DFT results

When WSe3O12 [C2] is calculated with HSE06, the unit-cell parameter a is 9.589 Å, the length of lattice vector b is 7.900 Å, the c is 4.570 Å, the ρ_calc is 6.672 g cm⁻³, the mean nearest-neighbor separation is 1.784 Å and the conventional unit-cell parameter β is 118.2 °. We ran PBEsol+DMFT on HfMn2P2 [I4/mmm] and found that its long-time d-shell moment in the paramagnet (maximum over sites) is 0.307 Bohr magnetons, its maximum instantaneous local moment of a d shell is 1.826 Bohr magnetons and its ratio of the quasiparticle effective mass to the band mass is 1.330. When TiV3In2Ge2 [P3m1] is calculated with r²SCAN+rVV10, the DOS within ~0.2 eV of E_F is 0.851 states/eV per atom. When Hg2MgZnSe4 [Aem2] is calculated with r2SCAN, the heat of formation is -0.69 eV/atom. We ran HSE06 on TiNi6Al [Pmm2] (remark: doubtful: it includes the strain energy of another functional's geometry) and found that its heat of formation is -0.35 eV/atom. We ran PBEsol on Cu2CdO4 [I41/a] (remark: doubtful: the gap is so narrow that the bands may be inverted) and found that its direction-averaged hole mass m_h (harmonic mean) is 3.017 m0. We ran r2SCAN on double perovskite strontium aluminum niobate (uniaxial [111] strain of +1.2%) (remark: doubtful) and found that its direction-averaged hole mass m_h (harmonic mean) is 1.173 m0. When MgGa2GeN4 [Pmm2] (lattice parameters set to MgGa2SnN4 values) is calculated with PBEsol, the elastic Debye temperature θ_D is 588.5 K.